Compound & Space group & Functional & Result \\
\hline
Cs3Sc3PaSe8 & R-3m & r2SCAN+rVV10 & electron effective mass 0.71 m_e \\
CsTlCu2I4 & I222 & r2SCAN+rVV10 shifted to the HSE06 gap & refractive index n along [100] at λ = 589 nm 2.19; n (E ∥ b, λ = 589 nm) 2.13; refractive index n_c at 589 nm 2.12 \\
NaLi2CeBr6 & R3 & r2SCAN+U shifted to the HSE06 gap & RI (long-wavelength limit) 1.69; electronic dielectric constant 2.87; n(589 nm) 1.71; long-wavelength Δn 0.007; birefringence at 589 nm 0.008; Abbe coefficient 49 \\
CaCu6Sn2 & P4/mmm & r2SCAN & stiffness matrix element C11 155 GPa; stiffness matrix element C12 27.5 GPa; stiffness matrix element C13 64.6 GPa; stiffness matrix element C33 150 GPa; stiffness matrix element C44 41.7 GPa; stiffness matrix element C66 9.1 GPa \\
La4GaSe2S & P2/m & r2SCAN+rVV10 & average volume of lanthanum atoms by Bader partitioning 23.9 Å³; average volume of gallium atoms by Bader partitioning 34.7 Å³; average volume of selenium atoms by Bader partitioning 33.3 Å³; average volume of sulfur atoms by Bader partitioning 29.7 Å³ \\
La2NiPN & P21/m & r2SCAN & shear modulus 44.1 GPa; elastic modulus 115 GPa; Poisson's ratio ν 0.31; volumetric mass density 6.49 g/cm^3; bulk modulus of elasticity 97.1 GPa; universal anisotropic index 0.35 \\
CsMo3Se3 & P6_3/m & r2SCAN+rVV10 & stiffness matrix element C11 40.7 GPa; stiffness matrix element C12 19.7 GPa; stiffness matrix element C13 12.7 GPa; stiffness matrix element C33 224 GPa; stiffness matrix element C44 15.4 GPa \\
Li4Nd3Ge4 & Immm & r2SCAN & Fermi-level DOS projected onto Nd 5d orbitals (per eV per Nd atom) 0.37; Fermi-level DOS projected onto Ge 4s orbitals (per eV per Ge atom) 0.008; Fermi-level DOS projected onto Ge 4p orbitals (per eV per Ge atom) 0.33 \\
Li2CuRuF8 & Cmmm & r2SCAN & net magnetization 0.00 μB per atom \\
Mg2Rh4GaSi & P4/mmm & r2SCAN & bulk modulus B_0 187 GPa \\
NaFeCl4 & P2_12_12_1 & HSE06 & size of the largest magnetic moment inside any iron atomic sphere 3.94 Bohr magnetons; size of the largest magnetic moment inside any chlorine atomic sphere 0.15 Bohr magnetons \\
Ni2MnV3(PO4)6 & P1 & r2SCAN+U & electron effective mass 15.00 m_e \\
Cu2Au7Al2 & Immm & r2SCAN & NN Au–Al separation 2.58 angstrom; NN Cu–Al separation 2.61 angstrom \\
YCuGe2 & P2_1/m & r2SCAN & V/N 18.5 A^3/atom \\
Mn2(SO4)3 & C2/c & r2SCAN+U & density of states effective mass for electrons 1.9 m_e; CB effective density of states at 300 K 6.7e+19 cm⁻³; gap to the next-higher conduction band in the same spin channel 0.14 eV; energy separation to the opposite-spin conduction band minimum 2.49 eV; effective mass of holes 12 m_e; valence-band density-of-states effective mass 6.1 m_e \\
C10H9I3N2 & P-1 & r2SCAN+rVV10 & electron effective mass m_e* (2° off the b-axis) 0.14 m_e; electron m* at 20° relative to the a axis 11 m_e; conduction-band effective mass at 7° from the normal to the (001) plane 26 m_e \\